DFT results

When Sc migration by the vacancy mechanism in Mo3Al (Pm-3n) (on Mo's site, paired with a vacancy of Mo) is calculated with r²SCAN, the scandium Bader net charge in the minimum-energy state is 1.44 e, the m_Sc, lowest-energy state is 0 Bohr magnetons, the relaxation volume in the lowest-energy state is 1.1 Å^3, the nearest scandium-aluminum separation in the lowest-energy state is 2.74 angstrom and the nearest scandium-molybdenum separation in the lowest-energy state is 2.77 angstrom.

When vacancy-mediated scandium diffusion in ditantalum nitride (P-31m, No. 162) (substitutional on the Ta site, paired with V_Ta) is calculated with r²SCAN, the Bader charge on Sc at the saddle point is 1.50 e, the local magnetic moment on Sc in the transition state is 0 Bohr magnetons, the relaxation volume at the saddle point is 0.9 Å^3 and the d_min(Sc-N) at the TS is 2.19 angstrom.

We ran r²SCAN on the F_O–V_O pair in cubic scandium oxide (charge state -3) (remark: leaves out electrons in basins with no nucleus) and found that its Bader charge of one Sc atom 1.4 Å from the defect center is 1.36 e, its Bader charge of one O atom 2.0 Å from the defect center is -1.42 e, its Bader charge of one Sc atom 2.8 Å from the defect center is 2.06 e, its QTAIM charge on one Sc atom 2.9 Å away from the defect center (3rd highest of the 3 different values there) is 1.72 e, its Bader atomic charge of a single scandium atom located 2.9 Å from the centre of the defect, ranked 2nd highest by value of 3 types at that distance is 1.85 e and its Bader charge of one Sc atom 2.9 Å from the defect center (highest of 3 distinct values at that distance) is 2.06 e.

When Sc single atom + V_Se(top) in free-standing 1T-HfSe2 monolayer (adsorption site on approach from below) is calculated with r2SCAN+rVV10, the Bader charge of Sc is 1.44 e, the nearest-neighbor Sc–Se distance is 2.50 angstrom and the nearest-neighbor Sc–Hf distance is 3.23 angstrom.